First-principles data

## Ga dangling bond (backed by two As and one O) with Si in place of the Ga near the interface of Al2O3 on cation-terminated In0.5Ga0.5As(001), 0.4 Å into the In0.5Ga0.5As from interface 1, the upper cation-terminated (001) face of In0.5Ga0.5As against Al2O3
r2SCAN results
remark: one site in one model; one charge is only metastable; a nearby site is lower; a lower state of another sort isn't counted; the same calculation in HSE06 missed its lab check
transition level above valence band of In0.5Ga0.5As (0/-2): 1.24 eV
transition level above valence band of In0.5Ga0.5As (-1/-2): 0.25 eV